Simulation summary

| compound | space group | theory | enthalpy of formation [eV per atom] |
|---|---|---|---|
| hexagonal Ag₃Ga | P-6m2 | r²SCAN | 0.0 |
| C6H16N2O10Te2V2 | P-1 | r2SCAN+rVV10 | -0.8 |
| tetragonal Rh₂CuAl₃ | P4/mmm | r²SCAN | -0.9 |
| monoclinic HfCo₃P₂ | C2/m | r²SCAN | -0.8 |
| tetragonal Dy₂Ti₂O₅Se₂ | I4/mmm | r²SCAN | -3.1 |
| monoclinic Mg₄Ag₃Ga₂ | C2/m | r²SCAN | -0.1 |
| tetragonal La₂Pd₄Zn₃Al | P-4m2 | r²SCAN | -0.7 |
| CaWON2 | P1 | r²SCAN | -1.6 |